Simulation summary

a free-standing (001) film of 4 cation layers cut from tetragonal (P42/nmc) HfO2, indexed on a 3.6 × 3.6 × 5.2 Å cell, bare
functional: r2SCAN+rVV10
remark: not checked against measurements; it may have no barrier to the lower form; only metastable
⟨q$_{Bader}$⟩ of cations in cation layer 1 (surface layer = 1, average of both faces): 2.59 e
⟨q$_{Bader}$⟩ of cations in cation layer 2 (surface layer = 1, average of both faces): 2.65 e

freestanding ZrO$_{2}$ membrane with (001) faces and 6 cation layers, derived from the monoclinic P21/c polymorph, 1 O removed per 27 Å² of each surface, with 2 Cl added in place of each
functional: r2SCAN+rVV10
remark: not checked against measurements
⟨q$_{Bader}$⟩ of cations in cation layer 1 (surface layer = 1, average of both faces): 2.59 e
⟨q$_{Bader}$⟩ of cations in cation layer 2 (surface layer = 1, average of both faces): 2.67 e
⟨q$_{Bader}$⟩ of cations in cation layer 3 (surface layer = 1, average of both faces): 2.68 e

freestanding Hf$_{0.5}$Zr$_{0.5}$O$_{2}$ membrane with (011) faces and 8 cation layers, derived from the polar oIII polymorph (Pca2_1), polar axis c, Hf and Zr in alternate planes, at -1.5% biaxial strain, bare, faces named by its polarization as cut
functional: r2SCAN+rVV10
remark: not checked against measurements; the film left that phase as it relaxed, and what it became depends on the search
average cation Bader charge in cation layer 1 (counted from the positive polar surface): 2.61 e
average cation Bader charge in cation layer 2 (counted from the positive polar surface): 2.64 e
average cation Bader charge in cation layer 3 (counted from the positive polar surface): 2.65 e
average cation Bader charge in cation layer 4 (counted from the positive polar surface): 2.66 e
average cation Bader charge in cation layer 5 (counted from the positive polar surface): 2.66 e
average cation Bader charge in cation layer 6 (counted from the positive polar surface): 2.65 e